1. a-GaZnO (Ga:Zn = 1:5), O atom (bonded to 1 Ga and 3 Zn; 3.83 Å from the defect) at interstitial H (charge +1; as a hydroxyl; nearest metals Zn at 2.4 Å, Zn at 2.5 Å, Zn at 2.6 Å, Zn at 2.6 Å and Ga at 2.8 Å): LAK on r2SCAN geometries (remark: such values missed their lab check; a learned potential made the glass) ¹⁷O NMR quadrupolar coupling parameter C_Q -2.23 MHz
2. amorphous In-Zn oxide (In:Zn = 1:1), O atom (bonded to 2 In and 2 Zn at 1.89 to 2.58 Å), defect-free, quenched sample 7: r2SCAN with semicore states (remark: such values missed their lab check; a learned potential made the glass; the sign means little, as η is near 1) ¹⁷O NMR quadrupolar coupling parameter C_Q -2.16 MHz
3. amorphous 2:1:2 indium-gallium-zinc oxide, O atom (bonded to 3 In and 1 Zn; 3.07 Å from the defect) at interstitial H (charge -1; as a hydroxyl; nearest metals In at 2.6 Å, Zn at 2.6 Å, Zn at 2.6 Å, In at 2.7 Å and In at 2.8 Å): HSE06 on r2SCAN geometries (remark: such values missed their lab check; a learned potential made the glass; it may ionize in a larger cell; metals trap two of the electrons, and in HSE06 such forms are almost never as stable as charge +1) ¹⁷O NMR quadrupolar coupling parameter C_Q -2.77 MHz
4. a-InGaO (In:Ga = 1:1), O atom (bonded to 2 In and 1 Ga; 2.61 Å from the defect) at an O vacancy with one H 3.3 Å away (charge -1; as H on metal; the missing O was bonded to 1 In and 2 Ga; the metals nearest to the vacant site are In at 1.5 Å, Ga at 1.7 Å, Ga at 2.7 Å, Ga at 3.5 Å and In at 3.7 Å): HSE06 on r2SCAN geometries (remark: such values missed their lab check; a learned potential made the glass; metals trap two of the electrons, and in HSE06 such forms are almost never as stable as charge +1) ¹⁷O NMR quadrupolar coupling parameter C_Q 4.51 MHz
5. a-InZnO (In:Zn = 1:3), O atom (of a hydroxyl; neighbours Zn at 1.97 Å (which has 5 O), Zn at 2.00 Å (4 O), Zn at 2.02 Å (4 O); H at 1.000 Å; 1.0 Å from the defect) at interstitial H (charge -1; as a hydroxyl; nearest metals Zn at 2.2 Å, Zn at 2.4 Å, Zn at 2.5 Å, Zn at 2.5 Å and Zn at 2.6 Å): HSE06 on r2SCAN geometries (remark: such values missed their lab check; a learned potential made the glass; it may ionize in a larger cell; metals trap two of the electrons, and in HSE06 such forms are almost never as stable as charge +1) ¹⁷O NMR quadrupolar coupling parameter C_Q -4.20 MHz, η<sub>Q</sub> 0.12
6. amorphous 2:1:3 indium-gallium-zinc oxide, O atom (bonded to 2 In and 2 Zn; to 2 In and 1 Zn without the defect; 3.89 Å from the defect) at interstitial H (charge -1; as a hydroxyl; nearest metals Zn at 2.5 Å, In at 2.5 Å, Zn at 2.5 Å, Zn at 2.6 Å and In at 2.7 Å): HSE06 on r2SCAN geometries (remark: such values missed their lab check; a learned potential made the glass; it may ionize in a larger cell; metals trap two of the electrons, and in HSE06 such forms are almost never as stable as charge +1) ¹⁷O NMR quadrupolar coupling parameter C_Q 3.37 MHz
7. amorphous Ga2O3, O atom (bonded to 3 Ga at 1.78 to 2.01 Å), defect-free, quenched sample 5: r2SCAN with semicore states (remark: such values missed their lab check; a learned potential made the glass) ¹⁷O NMR quadrupolar coupling parameter C_Q -4.83 MHz
8. amorphous 1:4:1 indium-gallium-zinc oxide, O atom (bonded to 1 In and 2 Ga; 3.40 Å from the defect) at an O vacancy (charge +2; the missing O was bonded to 2 Ga and 1 Zn; nearest metals Ga at 1.6 Å, Ga at 2.4 Å, Zn at 2.7 Å, Ga at 3.0 Å and Ga at 3.5 Å): r2SCAN meta-GGA (remark: such values missed their lab check; a learned potential made the glass; includes a lasting rearrangement of the glass) ¹⁷O NMR quadrupolar coupling parameter C_Q 3.04 MHz, η<sub>Q</sub> 0.37